tetragonal SnP, (101) slab by r²SCAN+rVV10 -> surface energy per unit area 0.55 J/m²
BaIrP (space group P2_13), (210) slab by PBE -> surface energy per unit area 0.86 J/m²
Os (space group P63/mmc), (10-10) surface by r²SCAN -> surface energy per unit area 3.70 J/m²
Yb3GeO (space group Pnma), (210) surface by r²SCAN+rVV10 -> surface energy per unit area 1.33 J/m²
HgPd3Te2 (space group P-3m1), (0001) surface by r²SCAN+rVV10 -> surface energy per unit area 0.37 J/m²
Sc2BC2 (space group I4/mmm), (110) slab by r²SCAN -> surface energy per unit area 1.30 J/m²
BaIr3B2 (space group P6/mmm), (10-10) slab by PBE -> surface energy per unit area 1.38 J/m²
PdO2 (space group P-3m1), (0001) slab by rev-vdW-DF2 -> surface energy per unit area 0.17 J/m²
BaNiSn3 (space group I4mm), (001) slab, spin polarisation off by PBE -> surface energy per unit area 0.67 J/m²
BH2 (space group I4_1), (001) slab by r²SCAN+rVV10 (remark: may be polar) -> surface energy per unit area 0.70 J/m²
Heusler Cu2ZrAl, (100) slab by r²SCAN -> surface energy per unit area 2.00 J/m²
CsAu2Sn2 (space group P-3m1), (0001) slab by r²SCAN -> surface energy per unit area 0.18 J/m²
BaMg2Pt (space group Cmcm), (010) slab by r²SCAN+rVV10 -> surface energy per unit area 0.64 J/m²
Mg3Ti2O5 (space group R-3m), (10-11) slab by r²SCAN (remark: may be polar) -> surface energy per unit area 1.69 J/m²
In3SnBr5 (space group P21/m), (102) surface by r²SCAN+rVV10 -> surface energy per unit area 0.16 J/m²
YAgSi (space group P-62m), (11-21) slab by r²SCAN -> surface energy per unit area 1.29 J/m²